First-principles data

formula; space group; system; theory; calculated band gap [eV]
LaPtPd4; Cmmm; -; HSE06 hybrid DFT; 0.00
orthorhombic Ba2MnN4; Fmmm, No. 69; -; HSE06 hybrid DFT; 0.00
trigonal KRhSe2(10-10) slab; P-3m1, No. 164; t_film = 13.2 Å; HISS+SOC; 1.78
Ni2InSn2; -; (100) film, film thickness ca. 9 Å, Miller indices {100} in the underlying tetragonal lattice, Bi substitution at the outermost Sn positions; HSE06 hybrid DFT; 0.00